Formula; Space group; Functional; Volume [Å³/atom]
BaReO₃Cl₃; P31c, no. 159; r2SCAN+rVV10; 23.4
PbYCuSe₃; Cmcm, no. 63; r2SCAN; 24.3